transition-state theory on rev-vdW-DF2//r²SCAN+rVV10 run on bare W(110), dicarbonyl(methylcyclopentadienyl)(nitrosyl)molybdenum adsorbed on a full inhibitor layer of aniline (bound by aniline → C6H6N* + ½ H2; 2.7 per nm²), less one molecule per cell,, 1.48 nm² cell, gas at 10 Pa (remark: not checked against measurements; with estimated vibrations) finished: log10 of the equilibrium fractional coverage by the intact molecule at 250 °C, ignoring reactions = -9.0
transition-state theory on rev-vdW-DF2//r²SCAN+rVV10 run on bare Cu(110) surface, MoCl5 adsorbed on a full inhibitor layer of aniline (bound by aniline → C6H6N* + ½ H2; 3.7 per nm²), less one molecule per cell,, lateral cell area 1.08 nm², under 10 Pa of gas (remark: not checked against measurements; with estimated vibrations) finished: log10 of the equilibrium fractional coverage by the intact molecule at 400 °C, ignoring reactions = 0.0
transition-state theory on r²SCAN+rVV10 run on α-cristobalite SiO2(101) with 4.9 NH2 per nm², Mo(CO)6 adsorbed, 1.63 nm² cell, gas at 10 Pa (remark: not checked against measurements; the slab has a lower form; the surface is metastable, as it has a lower form) finished: log10 of the equilibrium fractional coverage by the intact molecule at 250 °C, ignoring reactions = -8.6
transition-state theory on HSE06-D3(BJ)//r²SCAN+rVV10 run on amorphous HfO2 with a surface F density of 6.7 nm⁻², bis(cyclopentadienyl)ruthenium adsorbed, lateral cell area 1.19 nm², under 10 Pa of gas (remark: not checked against measurements; one patch of a glass that a learned potential made; the slab has a lower form) finished: log10 of the equilibrium fractional coverage by the intact molecule at 250 °C, ignoring reactions = -1.3
transition-state theory on optB88-vdW//r²SCAN+rVV10 run on bare Ru(0001) surface, bis(cyclopentadienyl)cobalt adsorbed on a full inhibitor layer of aniline (bound by aniline → C6H6N* + ½ H2; 1.9 per nm²), lateral cell area 1.57 nm², under 10 Pa of gas (remark: not checked against measurements; with estimated vibrations) finished: log10 of the equilibrium fractional coverage by the intact molecule at 250 °C, ignoring reactions = -2.4
transition-state theory on r²SCAN+rVV10 run on TiN(100) (clean surface), tricarbonyl(1,3-cyclohexadiene)ruthenium adsorbed on a full inhibitor layer of trimethoxy(propyl)silane (bound by Si(nPr)(OMe)3 → SiC5H13O2* + CH3O*; 1.7 per nm²), less one molecule per cell,, lateral cell area 1.78 nm², under 10 Pa of gas (remark: not checked against measurements; with estimated vibrations) finished: log10 of the equilibrium fractional coverage by the intact molecule at 250 °C, ignoring reactions = -5.2
transition-state theory on rev-vdW-DF2//r²SCAN+rVV10 run on a-Si3N4 surface bearing 4.3 NH2 groups and 4.3 NH groups per nm², MoCl5 adsorbed on a full inhibitor layer of butyltrihydroxysilane (bound by Si(nBu)(OH)3 + NH2* → SiC4H11O3* + NH3; 3.4 per nm²), lateral cell area 1.16 nm², under 10 Pa of gas (remark: not checked against measurements; its electronic state is in doubt; one patch of a glass that a learned potential made; the slab has a lower form; with estimated vibrations) finished: log10 of the equilibrium fractional coverage by the intact molecule at 400 °C, ignoring reactions = -9.3
transition-state theory on r²SCAN+rVV10 run on a-Al2O3 (7.2 OH/nm²), H2 adsorbed on a full inhibitor layer of 2,2,6,6-tetramethyl-3,5-heptanedione (enol) (bound by Hthd + OH* → C11H19O2* + H2O; 1.8 per nm²), lateral cell area 1.11 nm², under 10 Pa of gas (remark: this method missed its lab check on layers' densities and losses; one patch of a glass that a learned potential made; the slab has a lower form) finished: log10 of the equilibrium fractional coverage by the intact molecule at 250 °C, ignoring reactions = -8.2